{"compound": "C₅H₈N₄O₄", "space_group": "Cc, no. 9", "method": "DSH", "computed bandgap energy [eV]": 7.47}